Computed values

elementary step CH2CHCHC* + * → CHCHCHC* + H* on Ru(0001) / RPBE//rev-vdW-DF2 (remark: not checked against measurements) / reaction energy (each species adsorbed separately) -0.32 eV
clean (111) surface of copper, reaction MeSO3H → O3SMe* + H* (by O-H scission; MeSO3H = methanesulfonic acid), cell footprint 0.88 nm² / rev-vdW-DF2//r²SCAN+rVV10 (remark: r2SCAN+rVV10 missed its lab check on barriers) / activation barrier (from the adsorbed state) 0.45 eV / transition-state energy (relative to the separated reactants) -0.05 eV
aqueous [Cu(C4H5NO4)(H2O)3], octahedral, doublet, ligand bound by 1 amine N and 2 carboxyl O; ligand, in any protonation state: iminodiacetate / ωB97M-V/SMD//B3LYP-D4 with no outer waters / Wiberg bond order from Cu to the ligand's carboxyl O 0.21 / Wiberg bond order from Cu to the ligand's amine N 0.25 / lowest Wiberg bond order from Cu to water 0.05 / highest Wiberg bond order from Cu to water 0.15
gaseous Mo(CH2SiH2CH2SiH2N(CH3)2)(N(CH3)2)3 / ωB97X-D3(BJ) / dipole moment 3.00 D
Ti(CH3)(ads) → Ti(CH2)(ads) + H(ads) on TiN(100) with mixed N/Ti termination / r²SCAN+rVV10//rev-vdW-DF2 (remark: the same calculation in rev-vdW-DF2 missed its lab check; the program warned about an electronic state; the barrier may be too low, as DFT didn't follow the whole path; the top lies below the separated reactants or products) / activation barrier from the adsorbed reactant 0.64 eV
the gas-phase dissociation SnOF2 → SnOF + F / PBE0-D3(BJ)//ωB97X-D3(BJ) (remark: not checked against measurements) / bond dissociation energy at 0 K 3.52 eV
silicon (100)-(2×1) with a single fluorine on each dimer atom, etch step (*Si)GeF3 + *Si-F → *Si + *Si + GeF4(g) (GeF4 leaving, with a neighbour's F; once the site has reacted with 2 F2; Ge in place of the reacting Si atom), simulation cell with a 1.18 nm² cross-section parallel to the surface / transition-state theory on HSE06-D3(BJ)//r²SCAN+rVV10 (remark: r2SCAN+rVV10 missed its lab check on barriers) / log10 of the rate constant of crossing the barrier in s⁻¹ (25 °C) -27.1 / log10 of the rate constant of crossing the barrier in s⁻¹ (250 °C) -9.6 / log10 of the rate constant of crossing the barrier in s⁻¹ (600 °C) -0.2
gaseous BMeBr2, name: dibromo(methyl)borane / r²SCAN-D4//ωB97X-D3(BJ) / adiabatic ionization energy 9.87 eV
monoclinic hafnium(IV) oxide, B interstitial (B_i), charge -2, spin 1/2, about C1 symmetry, nucleus: Hf with 7 O at 2.03 to 2.29 Å and 1 B at 2.55 Å, 2.55 Å from the atom with the most spin / PBEsol on HSE06 geometries (remark: hardly checked against measurements for such a metal; this charge is never the stable one; the orbital term is left out, and may be large; the isotropic part lacks core polarization) / isotropic ¹⁷⁷Hf hyperfine coupling a -1.93 MHz / axial ¹⁷⁷Hf hyperfine coupling b (A∥ = a + 2b) 4.15 MHz
nucleophilic cleavage of the Si–O bond of Si(OH)3–OHf(OH)3, a molecular model of hafnium silicate, by the F⁻ ion in water, 3 additional explicit water molecules, 1 M etchant, associative mechanism / r²SCAN-D4/SMD//B3LYP-D4 (remark: this method missed its lab check; the change with temperature is unreliable; the metal has fewer neighbors than in many solids, so may react far more easily than its film; the metal may hold too few waters; forms with a further bridge, which can be much lower, were left out) / log10 of the Eyring rate per bond in s⁻¹ (80 °C, 1 mol/L of etchant) 2.9
CaF2-type cobalt disilicide, S dopant on a Co site (SCo) / RPBE (remark: not checked against measurements) / isotropic principal value of the elastic dipole (positive if it expands the crystal) 10.3 eV
near-interface H interstitial in SiO2/Si(001), 7.1 Å from interface 1 into the Si, q = +1: bonded to 2 Si, q = -1: bonded to 1 Si / HSE06 (remark: one site in one model) / net spin moment (charge state +1) 0.00 μB / length of the H atom's shortest bond, to Si (charge state +1) 1.596 Å / intrinsic atomic orbital (IAO) charge of the H atom (charge state +1) -0.13 e
a-Ga-Zn-O (cation ratio Ga:Zn = 1:2), Zn atom (neighbours O at 2.00, 2.02, 2.12, 2.16 and 2.17 Å; nearest metal Zn at 2.82 Å), pristine, quenched model 2 / LAK ΔSCF on r²SCAN geometries (remark: not checked against measurements; a learned potential made the glass) / core-level Zn 2p binding-energy shift (relative to its element's mean in the defect-free film) 0.05 eV
freestanding rutile-type TiO2 (P42/mnm) nanosheet with (100) faces and a thickness of 8 cation layers, unpassivated / r²SCAN+rVV10 (remark: not checked against measurements) / effective coordination number in cation layer 1 (counted from the surface, mean of both faces) 4.5 / effective coordination number in cation layer 2 (counted from the surface, mean of both faces) 5.7 / effective coordination number in cation layer 3 (counted from the surface, mean of both faces) 5.9 / effective coordination number in cation layer 4 (counted from the surface, mean of both faces) 5.9
gas-phase reaction Sn(SiMe3)4 → Sn(SiMe3)3 + SiMe3 / a collision-limit estimate on r²SCAN-D4//PBE0-D3(BJ) (remark: not checked against measurements) / log10 of an upper bound on the high-pressure rate constant in s⁻¹ (200 °C) -7.5 / log10 of an upper bound on the high-pressure rate constant in s⁻¹ (300 °C) -2.5 / log10 of an upper bound on the high-pressure rate constant in s⁻¹ (400 °C) 1.0
gas-phase reaction IrCp(CO)(PH3) → IrCp(PH3) + CO / a collision-limit estimate on CCSD(T)//PBE0-D3(BJ) (remark: not checked against measurements; a species has a lower, rearranged form) / log10 of an upper bound on the high-pressure rate constant in s⁻¹ (200 °C) -13.6 / log10 of an upper bound on the high-pressure rate constant in s⁻¹ (300 °C) -8.0 / log10 of an upper bound on the high-pressure rate constant in s⁻¹ (400 °C) -4.1
8-formula-unit anatase TiO2 supercell with 3 Zr substituted for Ti, one SQS supercell relaxed to zero stress, P2 symmetry / r²SCAN+rVV10 (remark: not checked against measurements) / share of O in the valence band edge 0.97 / share of Ti in the conduction band edge 0.94
the reaction Pt(MeCp)(CH3)3* + H* → Pt(CH3)3* + MeCpH* on Si-terminated PtSi(011) (axes b < a < c), MeCpH: 1-methylcyclopentadiene / rev-vdW-DF2 (remark: this method missed its lab check; the saddle is only one stage's, and another may be higher; a much lower path may exist; DFT didn't follow the whole path) / activation barrier from the separately adsorbed reactants 1.44 eV
carborundum (space group P63mc), quadruple Shockley fault with Zhdanov notation (4,4) on (0001), 4H polytype, Zhdanov symbol read in the direction of the Si-terminated face / HSE06 on r²SCAN geometries / step in an electron's potential energy across the fault (going towards the cation face) -0.259 eV
interstitial N at the metastable form of the coincidence interface of Al-terminated θ-CuAl2(001) with N-terminated WC-type TaN(0001), 1.08 nm² of interface per solute atom, surface cell ratio 3:15, relative rotation 15°, residual TaN strain 0.1% / -3.7% / PBEsol (remark: the same calculation in r2SCAN missed its lab check; an idealized interface, with no sites tried inside the TaN; the clean interface may be only metastable; a lower structure may exist; the fracture surfaces are metastable; the conductor would break within itself first) / Rice-Wang change in the work of separation per solute atom (negative if embrittling) (solute on the TaN fracture surface) 2.46 eV
gaseous SiF2(OSiH3), name: difluoro(siloxo)silicon / binary-encounter-Bethe (BEB) theory on Hartree-Fock orbitals with an ωB97M-V threshold (remark: not checked against measurements) / total electron-impact ionization cross section at 10 eV 0.0396 Å² / total electron-impact ionization cross section at 12 eV 0.195 Å² / total electron-impact ionization cross section at 15 eV 0.686 Å² / total electron-impact ionization cross section at 20 eV 2.11 Å² / total electron-impact ionization cross section at 30 eV 5.11 Å² / total electron-impact ionization cross section at 50 eV 7.88 Å²
Cl_O in amorphous In-Ga-Zn-O (In:Ga:Zn = 1:3:6), average over sites / HSE06 (remark: a learned potential made the glass; not checked against measurements) / reaction energy of filling the O vacancy (negative if favourable) (from ½Cl2, charge 0 when empty and +1 when filled, Fermi level at the conduction band minimum) -1.68 eV / reaction energy of filling the O vacancy (negative if favourable) (from ½Cl2, charge +2 when empty and +1 when filled, Fermi level at the conduction band minimum) -2.23 eV
the product complex of the gas-phase ligand exchange TaBr5 + Al(C2H5)3 → Ta(C2H5)Br4 + Al(C2H5)2Br, singlet / ωB97X-D3(BJ) / Ta-Br distance (bond that the reaction breaks) 2.71 Å / Ta-Br Mayer bond order (bond that the reaction breaks) 0.60 / Al-C distance (bond that the reaction breaks) 3.71 Å / Al-C Mayer bond order (bond that the reaction breaks) 0.00 / Ta-C distance (bond that the reaction forms) 2.16 Å / Ta-C Mayer bond order (bond that the reaction forms) 1.13
rock salt-type GaN:Y (50% of cations), zero pressure, one Ga24Y24N48 SQS / r²SCAN+rVV10 (remark: the same calculation in HSE06 missed its lab check) / calculated band gap (counting any defect levels) 1.68 eV